Calculated properties

## Ag2HgGeTe2S2 [Fmm2]
r2SCAN+rVV10 results
orbital-resolved DOS at E_F for Ag 4d (eV⁻¹ per Ag atom): 0.005
orbital-resolved DOS at E_F for Hg 5d (eV⁻¹ per Hg atom): 0.001
orbital-resolved DOS at E_F for Ge 4s (eV⁻¹ per Ge atom): 0.00
orbital-resolved DOS at E_F for Ge 4p (eV⁻¹ per Ge atom): 0.00
orbital-resolved DOS at E_F for Te 5s (eV⁻¹ per Te atom): 0.00
orbital-resolved DOS at E_F for Te 5p (eV⁻¹ per Te atom): 0.034

## L10 manganese aluminum
r2SCAN meta-GGA results
orbital-resolved DOS at E_F for Mn 3d (eV⁻¹ per Mn atom): 0.45
orbital-resolved DOS at E_F for Al 3p (eV⁻¹ per Al atom): 0.21

## Zr3NbZn4 [P4/mmm]
r2SCAN meta-GGA results
orbital-resolved DOS at E_F for Zr 4d (eV⁻¹ per Zr atom): 0.44
orbital-resolved DOS at E_F for Nb 4d (eV⁻¹ per Nb atom): 0.73
orbital-resolved DOS at E_F for Zn 3d (eV⁻¹ per Zn atom): 0.006

## Rh2Au3Zn4 [P-3m1]
r2SCAN meta-GGA results
orbital-resolved DOS at E_F for Rh 4d (eV⁻¹ per Rh atom): 0.39
orbital-resolved DOS at E_F for Au 5d (eV⁻¹ per Au atom): 0.053
orbital-resolved DOS at E_F for Zn 3d (eV⁻¹ per Zn atom): 0.008

## Ba3La3MgSe8 [R-3m]
r2SCAN+rVV10 results
orbital-resolved DOS at E_F for Ba 5d (eV⁻¹ per Ba atom): 0.49
orbital-resolved DOS at E_F for La 5d (eV⁻¹ per La atom): 0.65
orbital-resolved DOS at E_F for La 4f (eV⁻¹ per La atom): 0.049
orbital-resolved DOS at E_F for Se 4p (eV⁻¹ per Se atom): 0.020

## YFe2Co2 [I4/mmm]
r2SCAN meta-GGA results
orbital-resolved DOS at E_F for Y 4d (eV⁻¹ per Y atom): 0.64
orbital-resolved DOS at E_F for Fe 3d (eV⁻¹ per Fe atom): 0.39
orbital-resolved DOS at E_F for Co 3d (eV⁻¹ per Co atom): 0.30

## ScFeP [P2_1/m]
r2SCAN meta-GGA results
orbital-resolved DOS at E_F for Sc 3d (eV⁻¹ per Sc atom): 0.28
orbital-resolved DOS at E_F for Fe 3d (eV⁻¹ per Fe atom): 0.52
orbital-resolved DOS at E_F for P 3p (eV⁻¹ per P atom): 0.056

## KCa(CO3)2 [C2/c]
r2SCAN meta-GGA results
orbital-resolved DOS at E_F for Ca 3d (eV⁻¹ per Ca atom): 0.063
orbital-resolved DOS at E_F for C 2p (eV⁻¹ per C atom): 0.002
orbital-resolved DOS at E_F for O 2p (eV⁻¹ per O atom): 0.55